DFT results

compound  space group  system  theory  remark  result
MnIr4CuGa2  P4/mmm  -  PBEsol  not the ground state  D(E) averaged from about 0.2 eV below to about 0.2 eV above EF 0.671 states/eV per atom; spin polarisation in the vicinity of the Fermi level 50.40 %; largest on-site spin moment 3.062 μB; element-resolved orbital moment for the most magnetic element 0.128 μB
Cl2 Co1 O2 Pb2  I4/mmm, no. 139  -  optB88-vdW  -  D(E) averaged from about 0.2 eV below to about 0.2 eV above EF 0.572 states/eV per atom; spin polarisation in the vicinity of the Fermi level -83.62 %; largest on-site spin moment 2.073 μB
Al1 Pt6 Zr1  P4/mmm, no. 123  -  MGGAC  -  D(E) averaged from about 0.2 eV below to about 0.2 eV above EF 0.452 states/eV per atom
Ag1 Ga2 Pd1  P4/mmm, no. 123  -  HSE03  -  D(E) averaged from about 0.2 eV below to about 0.2 eV above EF 0.250 states/eV per atom
MoMnFeZn  F-43m  -1.5% biaxial strain in the (001) plane  PBEsol+SOC  -  D(E) averaged from about 0.2 eV below to about 0.2 eV above EF 0.942 states/eV per atom; largest on-site spin moment 0.702 μB; maximum on-site orbital magnetic moment (absolute value) 0.023 μB
Au2 Ti1  I4/mmm, no. 139  -  r2SCAN  -  D(E) averaged from about 0.2 eV below to about 0.2 eV above EF 0.458 states/eV per atom; average electron speed at the Fermi level 3.291 10⁵ m/s; spin polarisation in the vicinity of the Fermi level 45.16 %; largest on-site spin moment 0.440 μB
Ag3 Pd5  Imm2, no. 44  -  r2SCAN+D3(BJ)  -  D(E) averaged from about 0.2 eV below to about 0.2 eV above EF 0.803 states/eV per atom
Cd1 F6 Li1 Rb2  Fm3̄m, no. 225  +1% (001) biaxial strain, out-of-plane dimension fixed  r2SCAN  -  D(E) averaged from about 0.2 eV below to about 0.2 eV above EF 0.739 states/eV per atom; elastic strain energy 0.524 meV atom⁻¹; avg. in-plane stress (+ = tension) 1.028 GPa
Fe1 Ge3 Ir4 Sr2  P4̄m2, no. 115  ε_[110] = +1.5%, uniaxial  vdW-DF-C09  -  D(E) averaged from about 0.2 eV below to about 0.2 eV above EF 0.566 states/eV per atom; spin polarisation in the vicinity of the Fermi level -33.58 %; largest on-site spin moment 2.802 μB
Cu8 Pd1  I4/mmm, no. 139  ε_[001] = -1.2%, uniaxial  r2SCAN  doubtful: the k-mesh, or the interpolation on it, may be too coarse  D(E) averaged from about 0.2 eV below to about 0.2 eV above EF 0.288 states/eV per atom
Al1 Cu2 Y1  Fm3̄m, no. 225  using the AlYAg₂ cell parameters  HSE06  -  D(E) averaged from about 0.2 eV below to about 0.2 eV above EF 0.320 states/eV per atom; average electron speed at the Fermi level 7.690 10⁵ m/s
NbAl4  I4/m  -  WC  -  D(E) averaged from about 0.2 eV below to about 0.2 eV above EF 0.546 states/eV per atom
In2O2Te  I4/mmm  -  r2SCAN  -  D(E) averaged from about 0.2 eV below to about 0.2 eV above EF 0.184 states/eV per atom
Ag5 Mg4 Ti1  P4/mmm, no. 123  -  LAK  -  D(E) averaged from about 0.2 eV below to about 0.2 eV above EF 0.405 states/eV per atom; spin polarisation in the vicinity of the Fermi level 10.04 %; largest on-site spin moment 0.878 μB
Te4 Ti1 Zr1  P2/m, no. 10  ε_[001] = -2%, uniaxial  rSCAN  doubtful  D(E) averaged from about 0.2 eV below to about 0.2 eV above EF 0.307 states/eV per atom
Ti2NbSiGe5  C2  -  r2SCAN  -  D(E) averaged from about 0.2 eV below to about 0.2 eV above EF 0.315 states/eV per atom